First-principles data

With PBEsol, we obtain for AlHfNiZn (space group No. 216) a stiffness matrix element C44 of 68.51 GPa, a polarization-averaged intraband plasma energy of 5.172 eV, a ρ × λ (directional average) of 12.07 10⁻¹⁶ Ω m², a ν_VRH of 0.349, a polycrystalline longitudinal elastic wave velocity vl of 4.746 km/s and a transverse elastic wave velocity in the polycrystal of 2.283 km/s.
With MACE-MPA-0 (machine-learned potential), we obtain for ordered Si0.5Ge0.1Sn0.4 (space group No. 160) a stiffness matrix element C44 of 21.55 GPa, a ν_VRH of 0.341, an empirical Vickers hardness estimate of 3.570 GPa, a polycrystalline longitudinal elastic wave velocity vl of 4.748 km/s, a transverse elastic wave velocity in the polycrystal of 2.335 km/s and a Debye characteristic temperature from elastic data of 262.4 K.
With SevenNet-0 (machine-learned potential), we obtain for Na2RhO2F (space group P-3m1) a stiffness matrix element C44 of 28.18 GPa, a ν_VRH of 0.342, a polycrystalline longitudinal elastic wave velocity vl of 5.339 km/s, a transverse elastic wave velocity in the polycrystal of 2.615 km/s and a Debye characteristic temperature from elastic data of 384.8 K.
Calculations on CdHg3Se6Zn2 (space group No. 156) with Stillinger-Weber (force field) yield a stiffness matrix element C44 of 18.68 GPa, a ν_VRH of 0.322, a polycrystalline longitudinal elastic wave velocity vl of 3.541 km/s, a transverse elastic wave velocity in the polycrystal of 1.816 km/s and a Debye characteristic temperature from elastic data of 204.1 K.
Calculations on Hf2OSe (space group No. 194) with SevenNet-0 (machine-learned potential) (remark: doubtful: it relaxed to a cell whose proportions differ from the given one's by over 8%) yield a stiffness matrix element C44 of 74.22 GPa, a ν_VRH of 0.337, a polycrystalline longitudinal elastic wave velocity vl of 4.650 km/s, a transverse elastic wave velocity in the polycrystal of 2.307 km/s and a Debye characteristic temperature from elastic data of 312.1 K.
With PET-OMAD-S (machine-learned potential), we obtain for AlIn4PSb4 (space group No. 119) a stiffness matrix element C44 of 29.39 GPa, a ν_VRH of 0.291, an empirical Vickers hardness estimate of 3.349 GPa, a polycrystalline longitudinal elastic wave velocity vl of 3.768 km/s, a transverse elastic wave velocity in the polycrystal of 2.045 km/s and a Debye characteristic temperature from elastic data of 215.2 K.
Calculations on La2O6ScY (space group No. 187) with MACE-MPA-0+D3(BJ) (machine-learned potential) yield a stiffness matrix element C44 of 23.97 GPa, a frequency of the highest optical mode at Γ in the computed cell of 628.1 cm-1, an enthalpy of mixing ΔH_mix from the P-6m2 end members LaYO3 and LaScO3 of 17.70 meV atom⁻¹, a ν_VRH of 0.358, a polycrystalline longitudinal elastic wave velocity vl of 5.961 km/s and a transverse elastic wave velocity in the polycrystal of 2.805 km/s.
With MACE-MPA-0 (machine-learned potential), we obtain for AgBr2Li4N (space group No. 166) a stiffness matrix element C44 of 10.48 GPa, a ν_VRH of 0.314, a polycrystalline longitudinal elastic wave velocity vl of 3.791 km/s, a transverse elastic wave velocity in the polycrystal of 1.974 km/s and a Debye characteristic temperature from elastic data of 256.7 K.
Calculations on S4Se6SiSn4 (space group No. 156) with PET-OMAD-S+D3(BJ) (machine-learned potential) yield a stiffness matrix element C44 of 15.49 GPa and a ν_VRH of 0.276.
With PBEsol, we obtain for HgLi2MgN2 (space group No. 160) a stiffness matrix element C44 of 71.30 GPa, a ν_VRH of 0.284, a polycrystalline longitudinal elastic wave velocity vl of 4.980 km/s, a transverse elastic wave velocity in the polycrystal of 2.736 km/s and a Debye characteristic temperature from elastic data of 400.5 K.
Calculations on IrPt2Al2 (space group P-3m1) with PET-OMAD-S (machine-learned potential) yield a stiffness matrix element C44 of 69.60 GPa, a ν_VRH of 0.322, a polycrystalline longitudinal elastic wave velocity vl of 4.588 km/s, a transverse elastic wave velocity in the polycrystal of 2.349 km/s and a Debye characteristic temperature from elastic data of 317.6 K.
Calculations on Cu2SnGaP4 (space group I-4) with MACE-MPA-0 (machine-learned potential) yield a stiffness matrix element C44 of 26.27 GPa and a ν_VRH of 0.368.
Calculations on AlMn2Si2 (space group No. 164) with MACE-MPA-0 (machine-learned potential) (remark: not the ground state) yield a stiffness matrix element C44 of 30.36 GPa, a ν_VRH of 0.325, a polycrystalline longitudinal elastic wave velocity vl of 6.502 km/s, a transverse elastic wave velocity in the polycrystal of 3.314 km/s and a Debye characteristic temperature from elastic data of 462.6 K.
Calculations on Al2BCo2La (space group No. 123) with PET-OMat-S (machine-learned potential) yield a stiffness matrix element C44 of 78.09 GPa, a ν_VRH of 0.271, a polycrystalline longitudinal elastic wave velocity vl of 5.629 km/s, a transverse elastic wave velocity in the polycrystal of 3.157 km/s and a Debye characteristic temperature from elastic data of 420.8 K.
With MACE-MPA-0 (machine-learned potential), we obtain for As2Ga4PSb (space group No. 160) a stiffness matrix element C44 of 28.03 GPa, a ν_VRH of 0.280, an empirical Vickers hardness estimate of 4.634 GPa, a polycrystalline longitudinal elastic wave velocity vl of 4.500 km/s, a transverse elastic wave velocity in the polycrystal of 2.490 km/s and a Debye characteristic temperature from elastic data of 284.8 K.
With PET-OMAD-S (machine-learned potential), we obtain for AgCd2InSe4 (space group No. 121) a stiffness matrix element C44 of 21.70 GPa, a ν_VRH of 0.367, a polycrystalline longitudinal elastic wave velocity vl of 3.530 km/s, a transverse elastic wave velocity in the polycrystal of 1.620 km/s and a Debye characteristic temperature from elastic data of 179.6 K.